DFT results

Compound  Space group  System  Functional  Total energy with respect to the R3m configuration with 17% unlike-atom pairs [meV/atom]
Sb₃ScSe₆  No. 166  R3m atomic arrangement with 0% mixed pairs  r2SCAN+rVV10  1.405